Simulation summary

Q: What does HSE06 give for substitutional cobalt in Si (in its lowest form at each charge)?
A: The V_rel (q = -1, EF = VBM) is -1.9 Å3, the relaxation volume ΔV_rel of the -1 charge state, Fermi energy at the conduction band edge is 0.9 Å3, the biaxial strain coefficient of the defect formation energy ((001) plane, tensile positive), lowest value over all orientations, charge state -1, Fermi energy at the valence-band edge is -72 meV/%, the largest (most positive) strain derivative of the formation energy among defect orientations, (001) biaxial tension, charge state -1, Fermi level at the valence band maximum is 58 meV/%, the dE_f/dε for uniaxial stress ∥ [110] (ε > 0 in tension, q = -1, EF = E_VBM, min. over orientations) is -33 meV/% and the upper limit over orientations of the formation energy vs. tensile strain slope, uniaxial stress along [110], charge -1, Fermi energy at the valence band edge is 27 meV/%.